Computed values

Task: estimate the PBEsol+D3 result for Cu2CdSiS2Se2 [Fmm2].
Answer: theoretical energy band gap 0.93 eV

Task: estimate the v2-sregTM result for La2O2Te [I4/mmm].
Answer: theoretical energy band gap 2.18 eV

Q: What does PBEsol+D3 give for CdInPSe [R3m] (-3% [0001] uniaxial strain)?
A: The theoretical lowest direct bandgap is 0.337 eV.

Q: What does r2SCAN give for Fr6H2BrCl3 [Cm]?
A: The V/N is 43.2 A^3/atom.